Calculations on CaTiO3 in the perovskite structure with 1 Bi and 1 Sc substituting for Ca and Ti, respectively, per 8 f.u. (one quasi-random structure, cell and atomic positions fully optimized) with DFT (LDA) (remark: not checked against measurements; the perovskite cell's tilts and polarity may come from its cation order) yield an energy measured from the phase-separated perovskites 0.875 CaTiO3 + 0.125 BiScO3 of 53.8 meV per formula unit.